substitutional C on the Si site with added H near the SiO2/4H-SiC{0001} interface, interface 1 (SiO2 on the silicon face, (0001), of 4H-SiC), 3.2 Å into the 4H-SiC; r²SCAN (remark: one site in one model; the passivant doesn't stay bonded at the defect; not checked against measurements); ΔEr for passivation at EF = (Ec + Ev)/2 of 4H-SiC (atoms exchanged with H2 molecules, negative = exothermic): 0.03 eV